| formula | space group | experiment | functional | remark | formation energy [eV per atom] |
|---|---|---|---|---|---|
| montroydite (HgO) | Pnma | formation enthalpy = -21.7 kcal/mol (montroydite, red form) | r2SCAN+D3(BJ) | - | -0.41 |
| CuNb<sub>3</sub> | Pm-3n, no. 223 | - | hybrid DFT (HSE06) | doubtful: it includes the strain energy of another functional's geometry | 0.10 |